Formula  Space group  Case  Functional  Remark  γ_surf [J m-2]
PtCuAl4(110) surface  Cmme  slab thickness = 8.9 Å  r²SCAN+rVV10  doubtful: it includes the strain energy of another functional's geometry  1.38